PBEsol + Landauer transport gives the Σ3 (110) twist grain boundary in fluorite NiSi2 (remark: the same calculation in r2SCAN missed its lab check on pure metals' clean boundaries) an area-normalized resistance of 2.33 fΩ m², a mean probability of electron backscattering at the interface of 57.3 % and a Landauer–Büttiker conductance per unit area of 0.2455 ×10¹⁵ S/m².
PBEsol + Landauer transport predicts that the asymmetric 50° (-3 0 1)/(-5 -1 8) GB in C11b-WSi2 (remark: the same calculation in r2SCAN missed its lab check on pure metals' clean boundaries; a lower structure may exist; sensitive to the cell, as the crystal has few channels) has an area-normalized resistance of 44.7 fΩ m², a mean electron reflectivity seen from the (-3 0 1) grain of 86.1 %, a mean electron reflectivity seen from the (-5 -1 8) grain of 88.1 % and a Landauer–Büttiker conductance per unit area of 0.01948 ×10¹⁵ S/m².
PBEsol + Landauer transport predicts that the Al-rich anti-phase boundary on the (1 0 0) plane with translation vector 1/2[1 -1 1] in NiAl (CsCl structure) (remark: the same calculation in r2SCAN missed its lab check on pure metals' clean boundaries) has an area-normalized resistance of 0.517 fΩ m², a mean probability of electron backscattering at the interface of 33.9 % and a Landauer–Büttiker conductance per unit area of 0.6557 ×10¹⁵ S/m².
r²SCAN + Landauer transport gives the Σ9 (114)[1-10] symmetric tilt grain boundary in fcc Au (remark: this method missed its lab check; a lower structure may exist; may depend on the cell's size) an area-normalized resistance of 0.140 fΩ m², a mean probability of electron backscattering at the interface of 10.9 % and a Landauer–Büttiker conductance per unit area of 0.7830 ×10¹⁵ S/m².